freestanding (100)-oriented rutile TiO2 (P42/mnm) film 6 cation layers thick, bare; LDA on r2SCAN+rVV10 geometries (remark: not checked against measurements; these methods wrongly put other TiO2 phases below rutile); energy above the bulk P42/mnm rutile phase: 301.9 meV per cation